* InAl5N6 (P3m1), C substituting for N (site 4 of 6), 5.56% C: DFT (LDA) a 3.149 Å, lattice constant c 15.48 Å, average distance from the impurity site to the 4 nearest atoms 2.038 Å, ΔV/V (per-atom volumes) 0.473 %
* In2GaN2As (Imm2), (010) surface, 7.5 Å film: PBE+D3 electronic density of states near the Fermi level (within about 0.2 eV) 0.178 states/eV per atom